Simulation summary

formula; space group; method; result
Sc2Hf6N9; P-31m; r2SCAN; "ρ_calc 10.34 g/cm³; E_hull (compound itself excluded from the hull) 45 meV atom⁻¹; atomisation energy per atom 7.20 eV atom⁻¹; D(EF) 0.21 per eV per atom"
BiNa2SbSe4; P2/m; G0W0 with spin-orbit coupling; calculated electronic band gap 1.25 eV